Nb on C's site in 3C-SiC (F-43m) (charge +3, Nb relaxed off the site, like an interstitial beside a vacancy, no free-carrier scattering) was studied in r2SCAN + T-matrix and Boltzmann transport (remark: this method missed its lab check on dopants that give free carriers; the defect's scattering is probably a little low; may not be converged in the phonon mesh), where its lattice thermal conductivity at 300 K (1e17 defects/cm³) equals 500 W/(m K), its lattice thermal conductivity at 300 K (1e18 defects/cm³) equals 466 W/(m K), its lattice thermal conductivity at 300 K (1e19 defects/cm³) equals 333 W/(m K) and its lattice thermal conductivity at 300 K (1e20 defects/cm³) equals 157 W/(m K).